r2SCAN meta-GGA gives monoclinic TiWN3 (C2/m) (ISPIN = 1) a theoretical density of 8.22 g/cm^3 and an E_coh of 6.40 eV/atom.
r2SCAN meta-GGA predicts that monoclinic copper(II) phosphate (Cu3(PO4)2) (P2_1/c) has a theoretical density of 4.63 g/cm^3, a decomposition energy (negative if stable) of 7 meV/atom and an E_coh of 4.83 eV/atom.